According to PBE, a (001)-oriented surface of monoclinic ordered Hf₀.₅Ti₀.₅O₂ (space group P2/c) (t_film = 7.7 Å) has a surface energy γ of 1.05 J m⁻².
At the WC level, a (10-10)-oriented surface of hcp Al (space group P6₃/mmc) (t_film = 4.9 Å) shows a near-Fermi-level density of states (DOS, window half-width ≈ 0.4 eV) of 0.480 states/eV per atom.